{"formula": "Al₃Ga₂Pt₃Si", "sg": "I4̄m2, tetragonal", "xc": "r²SCAN", "mass per unit volume [g cm⁻³]": 9.10, "decomposition energy (negative if stable) [meV/atom]": 12, "cohesive energy (E_coh) [eV atom⁻¹]": 5.04, "DOS at the Fermi level [per eV per atom]": 0.36}
{"formula": "I₂NbO", "sg": "C2, monoclinic", "xc": "r2SCAN, of the electrons alone", "birefringence Δn": 0.627, "optical index n": 2.618}